DFT results

formula	system	functional	remark	result
amorphous SiO2 with 4.1 OH per nm²	reaction O-[C4H12NSi]* + Ru(dmpd)2 → O-Ru(dmpd)* + [C4H12NSi]dmpd (Ru(dmpd)2 = bis(2,4-dimethylpentadienyl)ruthenium) at a full inhibitor layer of bis(dimethylamino)dimethylsilane (bound by SiMe2(NMe2)2 + H* → SiC4H12N* + C2H7N; 2.1 per nm²), 1.45 nm² cell	ωB97M-V//r²SCAN+rVV10	not checked against measurements; one patch of a glass that a learned potential made; the slab has a lower form	E(adsorbed products) − E(separated reactants) 1.80 eV; overall energy change of reaction from isolated reactants to isolated products 2.48 eV
baddeleyite-type hafnium oxide	Ru_Hf center, +2 charge state, S = 1, near-C1 symmetry	r²SCAN on HSE06 geometries	-	total hafnium spin population 0.01 electrons; total oxygen spin population 0.69 electrons; total ruthenium spin population 1.30 electrons
a-InGaZnO4 cooled at a rate of 270 × 10¹² K/s	O atom (bonded to 1 In, 1 Ga and 2 Zn; 3.35 Å from the defect) at interstitial H (charge -1; as a hydroxyl; nearest metals Ga at 2.2 Å, In at 2.6 Å, In at 2.6 Å, Zn at 2.9 Å and In at 3.4 Å)	r2SCAN	not checked against measurements; a learned potential made the glass; it may ionize in a larger cell; metals trap two of the electrons, and in HSE06 such forms are almost never as stable as charge +1; without the cell's charged background, about 0.2 eV higher per unit of positive charge; with the core hole its sign may differ	initial-state O 1s binding energy relative to the average for oxygen in the defect-free film 0.25 eV; O 1s binding energy shift in the initial-state approximation, relative to the same atom without the defect 0.04 eV
H-passivated Si(111) slab, one H per top Si atom, with 6.9 H per square nanometre adsorbed on it	reaction H(g) → H(surface), 1.15 nm² slab cell	r²SCAN+rVV10	this method missed its lab check on metals; a rebuilt layer, which a real surface needn't reach	average ΔE of reaction over the coverage range from zero to the present coverage -2.21 eV
I in place of one Ir atom 3.8 Å below the Ir(100) surface	-	BEEF-vdW on rescaled rev-vdW-DF2 geometries	the same calculation in rev-vdW-DF2 missed its lab check on pure metals; the real surface reconstructs, unlike this one	ΔE for host + HI(g) → host with I replacing one Ir + ½ H2(g) + Ir(s) 4.47 eV
pristine Cu(111)	tetrakis(dimethylamido)hafnium adsorbed on a full inhibitor layer of methanethiol (bound by MeSH → CH3S* + ½ H2; 6.1 per nm²), in-plane cell area 1.48 nm²	transition-state theory on optB88-vdW//r²SCAN+rVV10	not checked against measurements; with estimated vibrations	log10 k_des (k_des in s⁻¹) for desorption of the intact molecule at 150 °C 9.9; log10 k_des (k_des in s⁻¹) for desorption of the intact molecule at 250 °C 11.7; log10 k_des (k_des in s⁻¹) for desorption of the intact molecule at 350 °C 12.9
bare Ru(0001) surface	surface Ru atom (bonded to H and 9 Ru; level with the adsorbate-free surface's top heavy atom; one of 4 alike) beside the adsorbed product of the step Ru(dmbd)(CO)3 → C9H9O3Ru* + H* (Ru(dmbd)(CO)3 dissociates at a C-H bond of one of the diene's methyls; dmbd = 2,3-dimethylbutadiene), adsorbed at a surface density of 0.99 × 10¹⁴ per cm²	r²SCAN on r²SCAN+rVV10 geometries	the product may have lower forms	Bader charge on Ru in the ground state 0.04 e; Bader charge on core-ionised Ru, counting the hole's positive charge -0.25 e; range of initial-state Ru 3d5/2 core-level shifts among like atoms (max − min) 0.07 eV
bare Mo(110) surface	surface Mo atom (bonded to 10 Mo, and to C and 2 O of the adsorbate; 0.1 Å above the adsorbate-free surface's top heavy atom) beside intact adsorbed CO2, adsorbed at a surface density of 0.89 × 10¹⁴ per cm²	PBEsol ΔSCF on r²SCAN+rVV10 geometries	at best metastable, as a reacted form is lower	Mo 3d5/2 core-level binding energy (CLBE, Fermi-level reference, aligned to one measured peak) 227.93 eV; Mo 3d5/2 relative binding energy (substrate line set to zero) 0.03 eV